Simulation summary

compound  functional  remark  Eth (thermochemical, 0 K) [eV]
the gas-phase dissociative electron attachment e⁻ + HNO → NH⁻ + O  CCSD(T)//ωB97X-D3(BJ)  not checked against measurements  4.72
the gas-phase dissociative ionization e⁻ + Sb(OEt) → Sb + OEt⁺ (rearranged) + 2 e⁻  r²SCAN-D4//ωB97X-D3(BJ)  not checked against measurements  8.82